r²SCAN gives ReW3O12 in Cm a mean distance d_avg of the 3 nearest atoms from the Re site of 1.832 Å.